DFT results

r²SCAN run on CoIr in Pmma, orthorhombic finished: calculated band gap with SOC = 0.00 eV
r²SCAN run on Hf4In2CN in P-3m1, trigonal finished: calculated band gap with SOC = 0.00 eV